Simulation summary

In experiments on unstrained ZrS3 (ZrSe3 type, P21/m), the optical gap is 2.2 eV (optical absorption). DFT-r2SCAN predicts that ZrS3 (zirconium sulfide) [P21/m] (applied [001]–[010] shear of +6.75%) has a theoretical energy band gap of 1.42 eV.

WC gives Co3Al2Se6 [R3] (spins parallel) a theoretical energy band gap of 0.00 eV.

As measured, CdMoO6Te (tetragonal, P-421m) has a band gap of 3.59 eV. DFT-HSE06 gives CdMoO6Te [P21212] a theoretical energy band gap of 4.32 eV.

r2SCAN-L predicts that MgPt2Si2 [Cmcm] has a theoretical energy band gap of 0.00 eV.

DFT-HSE06 gives Ag6AsO8P [R3] (-3% biaxial strain parallel to (10-10)) a theoretical energy band gap of 1.61 eV.

PBEsol+DMFT predicts that L12 FePt3 [Pm-3m] (+0.8% uniaxial strain along [111]) (remark: not the ground state) has a theoretical energy band gap of 0.00 eV.

DFT-HSE06 predicts that In2AlSb3 (indium aluminum antimonide) [C2/m] has a theoretical energy band gap of 0.00 eV.

DFT-HSE06 gives Mg4YSe5 [I4/mmm] a theoretical energy band gap of 0.00 eV.